Task: estimate the r2SCAN+rVV10 result for the reaction Ru(tmm)(CO)3 → C7H5O3Ru* + H* (by C-H scission; Ru(tmm)(CO)3 = tricarbonyl(trimethylenemethane)ruthenium) at a full inhibitor layer of methanethiol (bound by MeSH → CH3S* + ½ H2; 6.3 per nm²) on clean (0001) surface of ruthenium (supercell area of 1.57 nm²) (remark: an unconfirmed saddle; the inhibitors move aside, over an unknown barrier).
Answer: Bader charge of the reacting Ru atom at the transition state 0.26 e, Bader charge of the reacting C atom at the transition state -0.31 e and Bader charge of the reacting H atom at the transition state -0.06 e

Q: What does r2SCAN+rVV10 give for the reaction Ru(tmm)(CO)3 → Ru(tmm)(CO)2* + CO* (Ru(tmm)(CO)3 = tricarbonyl(trimethylenemethane)ruthenium) at a full inhibitor layer of N,N-dimethylaniline (bound by PhNMe2 → C8H10N* + ½ H2; 2.2 per nm²), less one molecule per cell, on clean (100)-oriented TiN surface (supercell area of 1.78 nm²) (remark: its electronic state is in doubt)?
A: The Bader charge of the reacting Ru atom at the transition state is 0.70 e and the Bader charge of the reacting C atom at the transition state is 0.74 e.

Q: What does r2SCAN+rVV10 give for the reaction Ru(dmpd)* + H2 → RuH* + Hdmpd on amorphous SiO2 with 4.1 OH per nm², carrying the product of O-H* + Ru(dmpd)2 → O-Ru(dmpd)* + Hdmpd (1.45 nm² cell) (remark: one patch of a glass that a learned potential made; the precursor's own reaction is doubtful; the slab has a lower form)?
A: The Bader charge of the reacting Ru atom at the transition state is 0.86 e.

Task: estimate the r2SCAN+rVV10 result for the etch step *AlF2 + *F → AlF3(g) (the Al is an adatom, and takes F from the terrace) on RuAl(110) with 1.0 fluorine atoms per square nanometre on the terrace (cell area 1.00 nm²) (remark: r2SCAN+rVV10's magnetism here may be an artefact).
Answer: Bader charge of the reacting Ru atom at the transition state -2.01 e and Bader charge of the reacting F atom at the transition state -0.89 e

Q: What does r2SCAN+rVV10 give for the reaction RuO4 → RuO3* + O* (dissociative adsorption) on clean copper (111) surface (surface supercell of 0.88 nm²) (remark: a structure isn't fully relaxed; the saddle covers only a later part of the step)?
A: The Bader charge of the reacting Ru atom at the transition state is 1.51 e and the Bader charge of the reacting O atom at the transition state is -1.02 e.